DFT results

| Crystal | Symmetry | measured | Functional | Remark | Result |
|---|---|---|---|---|---|
| Mn2In2Ge | P-3m1 | - | r²SCAN | - | maximum on-site magnetic moment 3.66 Bohr magnetons; magnetization 0.00 T; absolute DOS spin polarization at EF 0.00 %; energy by which FM order is favored over the best competing order -108 meV per magnetic atom |
| Ni₈Si | I4/mmm, No. 139 | - | r²SCAN | - | maximum on-site magnetic moment 0.58 Bohr magnetons; magnetization 0.49 T; absolute DOS spin polarization at EF 46 %; energy by which FM order is favored over the best competing order 25 meV per magnetic atom |
| rhodonite (manganese metasilicate) | P1̄, No. 2 | - | r²SCAN+U | the magnetic order is undecided | maximum on-site magnetic moment 4.26 Bohr magnetons; magnetization 0.20 T; energy by which FM order is favored over the best competing order -6 meV per magnetic atom |
| Mn₃SiN | I4/mcm, No. 140 | - | r²SCAN | - | maximum on-site magnetic moment 2.96 Bohr magnetons; magnetization 0.44 T; absolute DOS spin polarization at EF 32 %; energy by which FM order is favored over the best competing order -176 meV per magnetic atom |
| La6TcO12 | R-3 | - | r²SCAN | the magnetic order is undecided | maximum on-site magnetic moment 0.56 Bohr magnetons; magnetization 0.04 T; energy by which FM order is favored over the best competing order 0.0 meV per magnetic atom |
| YbP | Fm-3m | ordered moment 0.79 μB (for Yb) | r²SCAN | - | maximum on-site magnetic moment 0.49 Bohr magnetons; magnetization 0.00 T; absolute DOS spin polarization at EF 0.00 %; energy by which FM order is favored over the best competing order -21 meV per magnetic atom |
| sodium manganese silicate | Pc, No. 7 | - | r²SCAN | - | maximum on-site magnetic moment 3.97 Bohr magnetons; magnetization 0.00 T; energy by which FM order is favored over the best competing order -2 meV per magnetic atom |
| LaMnFeSi₂ | I4̄m2, No. 119 | - | r²SCAN | - | maximum on-site magnetic moment 3.31 Bohr magnetons; magnetization 0.00 T; absolute DOS spin polarization at EF 0.00 %; energy by which FM order is favored over the best competing order -80 meV per magnetic atom |
| TiFe₇ | Im3̄m, No. 229 | - | r²SCAN | - | maximum on-site magnetic moment 2.71 Bohr magnetons; magnetization 1.87 T; absolute DOS spin polarization at EF 58 % |
| AgRuO₄ | I4₁/a, No. 88 | - | r²SCAN | - | maximum on-site magnetic moment 0.26 Bohr magnetons; magnetization 0.00 T; absolute DOS spin polarization at EF 0.00 %; energy by which FM order is favored over the best competing order -7 meV per magnetic atom |
| Gd₃GaO | Pnma, No. 62 | - | r²SCAN | - | maximum on-site magnetic moment 7.12 Bohr magnetons; magnetization 2.45 T; absolute DOS spin polarization at EF 100 %; energy by which FM order is favored over the best competing order 73 meV per magnetic atom |
| cobalt orthoborate | Pnnm, No. 58 | - | r²SCAN | the magnetic order is undecided | maximum on-site magnetic moment 2.57 Bohr magnetons; magnetization 0.34 T; energy by which FM order is favored over the best competing order -13 meV per magnetic atom |